Simulation summary

A Te atom occupying a Se lattice site in orthorhombic Sb₂Se₃ in Pnma (Wyckoff position 4c, coordinated by 3 Sb at an average distance of 2.87 Å) was studied in hybrid DFT (HSE06), where its r_min(Te–Se), charge state q = +2 equals 2.57 Å, its off-center distance of the Te dopant, charge state +2 equals 0.75 Å, its r_min(Te–Sb), charge state q = 0 equals 2.85 Å and its off-center distance of the Te dopant, charge state 0 equals 0.11 Å.